Formula & Symmetry & Theory & Result \\
\hline
TlErZnS3 & #63 & r²SCAN & shear modulus μ 14 GPa; Young's modulus 36 GPa \\
HgIn2SnS6 & #141 & HSE & calculated Eg (direct) 1.89 eV \\